{"formula": "Ag2GaSnSr", "sg": "No. 44", "xc": "DFT (PBEsol)", "lowest optical phonon at the zone centre (negative if imaginary) [cm⁻¹]": 59.98}
{"formula": "AuCuMgPd", "sg": "No. 47", "xc": "DFT (PBEsol)", "Poisson's ratio (Hill average)": 0.315, "longitudinal speed of sound in a polycrystal [km/s]": 4.429, "transverse speed of sound in a polycrystal [km/s]": 2.301, "elastic Debye temperature [K]": 313.4}
{"formula": "AuPSr2", "sg": "No. 166", "xc": "PET-OMAD-S (machine-learned potential)", "volume [Å³/atom]": 30.1}
{"formula": "As4Ca2HfZr", "sg": "No. 10", "case": "with the lattice vectors of Ca2HfZrP4", "xc": "r2SCAN meta-GGA", "remark": "without LO-TO splitting", "top optical phonon [cm-1]": 274}
{"formula": "K2LiNaSe2", "sg": "No. 115", "xc": "HSE06 hybrid DFT", "computed band gap [eV]": 3.37}
{"formula": "I6SnZr", "sg": "No. 148", "xc": "HSE06 hybrid DFT", "computed band gap [eV]": 1.73}
{"formula": "Mn2Co3Ga", "sg": "Cmmm", "xc": "r2SCAN meta-GGA", "remark": "without LO-TO splitting", "top optical phonon [cm-1]": 301}
{"formula": "AlMo3Zr2", "sg": "No. 166", "xc": "HSE06 hybrid DFT", "computed band gap [eV]": 0.00}
{"formula": "AgOSeY", "sg": "No. 129", "xc": "HSE06 hybrid DFT", "computed band gap [eV]": 2.02}
{"formula": "Hg6Te7Zn", "sg": "No. 160", "xc": "r2SCAN meta-GGA", "remark": "without LO-TO splitting", "top optical phonon [cm-1]": 177}
{"formula": "BiF6K2Rb", "sg": "No. 146", "case": "+1% (11-20) biaxial strain", "xc": "MACE-MPA-0 (machine-learned potential)", "volume [Å³/atom]": 22.9}
{"formula": "Sb3ScSe3Te3", "sg": "No. 6", "xc": "rVV10", "energy of formation [eV/atom]": -0.48}